Simulation summary

PBEsol gives rutile TiO2 with 1 Sn for Ti in 8 formula units ((110) film clamped to the lattice of RuO2, space group Cm, the ideal rutile cell's axes a ≤ b, single domain at 0 K and fixed strain) (remark: the same calculation in r2SCAN+rVV10 missed its lab check; functionals disagree on whether it's polar; seems to include a switch that may be irreversible; the cell is polar, so this may be a frozen ferroelectric's response; r2SCAN+rVV10 missed a lab check of how strain shifts anatase's soft mode; undoped rutile TiO2 comes out much too soft) a P_ind normal to the film (E = 1 MV/cm, softer sense) of 19.33 μC/cm² and a volumetric energy storage density (ESD) at 1 MV/cm across the film thickness in the softer bias polarity of 6.60 J/cm³.

PBEsol on HSE06 geometries predicts that silicon-site boron complexed with copper at an interstitial site in α-quartz SiO2 (defect charge +1, electron spin 1/2, point symmetry ~C1) has a total spin population on the B atoms of 0.00 electrons, a total spin population on the Cu atoms of 0.60 electrons, a total spin population on the O atoms of 0.40 electrons and a total spin population on the Si atoms of 0.01 electrons.

RPBE-D3(0) on r2SCAN+rVV10 geometries predicts that one Cl atom on suspended graphene with a hexagonal hexavacancy whose 6 edge carbons are substituted with N (remark: r2SCAN+rVV10 missed the one such barrier measured; partly strain, at r2SCAN+rVV10's lattice constant) has a barrier to cross the sheet from the site where it first adsorbs of 0.70 eV, a relative energy ΔE at the permeation TS (vs. free atom) of 0.14 eV and an energy relative to ½ Cl2 (at the transition state for passing through) of 1.44 eV.

ωB97M-V//ωB97X-D3(BJ) predicts that the gas-phase dissociation (CF3)2C=CH2⁻ → CF3CCH2 + CF3⁻ (parent molecule: hexafluoroisobutene) (remark: not checked against measurements) has a dissociation energy D_0 of 3.19 eV.

BEEF-vdW on rev-vdW-DF2 geometries gives an ordered monolayer of the thiol C6H6S (R-SH → RS* + ½ H2, R = phenyl) on (110) face of bare tantalum (5.21 molecules/nm², 2 per cell) (remark: not checked against measurements) a reaction energy per molecule relative to the uncoated surface and gas-phase molecules (negative = favorable) of -2.38 eV and a surface work function prior to functionalisation of 5.01 eV.

rev-vdW-DF2 on r2SCAN+rVV10 geometries predicts that one Al atom on free-standing pristine monolayer 1H-WSe2, at 6% biaxial tension (remark: not checked against measurements; a trap on the path costs more to leave) has an activation energy for penetration of the sheet from the site where it lands of 1.36 eV.

PBEsol on HSE06 geometries gives a vacancy on the zinc sublattice in InGaZnO4 (P2/m, no. 10) (Ga and Zn ordered in rows, charge -1, spin 1/2, about Cs symmetry, nucleus: Ga with 5 O at 1.85 to 2.18 Å, 4.46 Å from the atom with the most spin, mean of 2 alike) (remark: this charge is never the stable one) a nuclear quadrupole coupling constant (NQCC) of gallium-69 of 12.0 MHz and a site spin magnetisation (Voronoi-cell integration) of 0.000 electrons.

PBEsol gives SrSn4 (Cmcm, no. 63) (after r2SCAN structural relaxation, unit cell with a < c < b) a Fermi velocity averaged over the Fermi surface of 8.39 ×10⁵ m/s.